HSE06 gives AgTaO3 (space group C2/m) a calculated direct band gap of 3.613 eV.
SG4 gives AgLi2AsTe4 (space group I-42m) (remark: doubtful: the gap is so narrow that the bands may be crossed or inverted) a calculated direct band gap of 0.235 eV.